{"formula": "gaseous ZrCpBr3", "case": "name: tribromo(cyclopentadienyl)zirconium", "xc": "binary-encounter-Bethe (BEB) theory on G0W0 levels//ωB97X-D3(BJ)", "remark": "not checked against measurements", "electron-impact TICS at 10 eV [Å²]": 0.113, "electron-impact TICS at 12 eV [Å²]": 1.82, "electron-impact TICS at 15 eV [Å²]": 6.31, "electron-impact TICS at 20 eV [Å²]": 13.2, "electron-impact TICS at 30 eV [Å²]": 21.9, "electron-impact TICS at 50 eV [Å²]": 28.1}
{"formula": "gaseous ZnCl2(PMe3)", "case": "name: dichloro(trimethylphosphine)zinc", "xc": "binary-encounter-Bethe (BEB) theory on G0W0 levels//ωB97X-D3(BJ)", "remark": "not checked against measurements", "electron-impact TICS at 10 eV [Å²]": 0.0325, "electron-impact TICS at 12 eV [Å²]": 0.975, "electron-impact TICS at 15 eV [Å²]": 3.48, "electron-impact TICS at 20 eV [Å²]": 8.46, "electron-impact TICS at 30 eV [Å²]": 15.7, "electron-impact TICS at 50 eV [Å²]": 21.4}
{"formula": "gaseous TeCl(OSiMe3)", "case": "name: chloro(trimethylsiloxo)tellurium", "xc": "binary-encounter-Bethe (BEB) theory on Hartree-Fock orbitals with an ωB97M-V threshold", "remark": "not checked against measurements", "electron-impact TICS at 10 eV [Å²]": 0.500, "electron-impact TICS at 12 eV [Å²]": 1.11, "electron-impact TICS at 15 eV [Å²]": 2.96, "electron-impact TICS at 20 eV [Å²]": 7.73, "electron-impact TICS at 30 eV [Å²]": 14.3, "electron-impact TICS at 50 eV [Å²]": 19.5}
{"formula": "gaseous MgMe(NH2)", "case": "name: amido(methyl)magnesium", "xc": "binary-encounter-Bethe (BEB) theory on G0W0 levels//ωB97X-D3(BJ)", "remark": "not checked against measurements", "electron-impact TICS at 10 eV [Å²]": 0.268, "electron-impact TICS at 12 eV [Å²]": 0.945, "electron-impact TICS at 15 eV [Å²]": 2.26, "electron-impact TICS at 20 eV [Å²]": 4.54, "electron-impact TICS at 30 eV [Å²]": 7.37, "electron-impact TICS at 50 eV [Å²]": 9.32}